Computed values

vacancy on the Si site near the interface of SiO2 on the polar faces of 4H-polytype SiC, model 4, within the 4H-SiC layer, 1.3 Å from its C-polar (000-1) face adjoining SiO2 at interface 2, site bonded to 4 C by HSE06 (remark: one site in one model; the defect moves or rebonds away from this site; includes a wider rearrangement of the stack; its rebonding leaves an atom further out short of a bond; not converged with the cell's size; this method missed its lab check) → spacing of the (q/q−1) and (q+1/q) charge transition levels, U_eff = ε(q/q−1) − ε(q+1/q), at q = +1 1.38 eV, spacing of the (q/q−1) and (q+1/q) charge transition levels, U_eff = ε(q/q−1) − ε(q+1/q), at q = 0 -0.21 eV
adsorbed Co(CH2CHCH2)(CO)3 on CoSi(100) (mixed Co/Si termination, CH3 precoverage 5.1 nm⁻²), 1.56 nm² of surface per periodic cell by RPBE//rev-vdW-DF2 (remark: the same calculation in rev-vdW-DF2 missed its lab check on clean surfaces; an adsorbed state may be short-lived) → weakening of adsorption relative to the clean surface (positive if weaker) 1.06 eV
ZrSiO4 (I41/amd), N at an interstitial site by r2SCAN with HSE06 band edges (remark: a lower state may be missing; such peaks were too low in GaN) → luminescence band maximum for radiative capture of an electron by the defect with charge 0 1.88 eV
Br-substituted cubic ZnS (F-43m) ([Br] = 4.0×10²⁰ cm⁻³, 1.56% of S sites), periodic dopants in the neutral charge state, lattice vectors of the r2SCAN-relaxed undoped host, spin-orbit effects omitted by LAK on r2SCAN geometries (remark: not checked against measurements) → free electrons per dopant 1